Computed values

According to r²SCAN+rVV10, Te(10-10) covered by CsAuCl3(100) has a work of separation of 0.222 J/m², a shortest distance across of 3.26 Å and an interface dipole of 0.736 eV. According to r²SCAN+rVV10, Pnma YCuS2(100) on Fm-3m SrS(100) has a work of separation of 0.381 J/m², a shortest distance across of 2.82 Å and an interface dipole of 1.19 eV.